First-principles data

We ran r²SCAN on orthorhombic I2 La1 O2 Y1 (space group Pmma, #51) and found that its electronic contribution to the dielectric constant from r2SCAN is 4.72.

When BaAg2Te2 (space group P-3m1) is calculated with r2SCAN+rVV10, the calculated smallest direct gap is 1.40 eV.